Calculated properties

According to PBEsol+D4, AlInN2 (P-4m2) (+3% uniaxial strain along [100]) (remark: doubtful) has a static dielectric constant κ of 10.9. According to r2SCAN, SrCaNCl (R3m) has a static dielectric constant κ of 13.1. According to PBEsol, cubic SrHfF<sub>6</sub> (Fm-3m, No. 225) (started as Fm-3m) has a static dielectric constant κ of 5.3. According to PBEsol, rhombohedral ScZn<sub>2</sub>SbS<sub>6</sub> (R3, No. 146) (remark: doubtful) has a static dielectric constant κ of 32.3.